Calculated properties

Mg2FeCoGe2 in Ibam / r2SCAN meta-GGA / spin-wave stiffness 2690 meV Å² / exchange stiffness 11 pJ/m
tetragonal PtPd₃ in I4/mmm / r2SCAN meta-GGA / spin-wave stiffness 937 meV Å² / exchange stiffness 11 pJ/m
orthorhombic GaCo₂Zr₂ in Immm / r2SCAN meta-GGA / spin-wave stiffness 540 meV Å² / exchange stiffness 4.2 pJ/m
tetragonal CuCoZr₆ in I4/mmm / r2SCAN meta-GGA / spin-wave stiffness 876 meV Å² / exchange stiffness 2.4 pJ/m
orthorhombic ZnSc₃ in Imma / r2SCAN meta-GGA / spin-wave stiffness 318 meV Å² / exchange stiffness 1.1 pJ/m
TiNiRhSn in I-4m2 / r2SCAN meta-GGA / spin-wave stiffness 738 meV Å² / exchange stiffness 5.1 pJ/m
cubic PdAgRb₂F₆ in Fm3̄m / r2SCAN meta-GGA / spin-wave stiffness 1700 meV Å² / exchange stiffness 4.2 pJ/m
cubic SnScBa₂O₆ in Fm3̄m / r2SCAN meta-GGA / spin-wave stiffness 776 meV Å² / exchange stiffness 2.2 pJ/m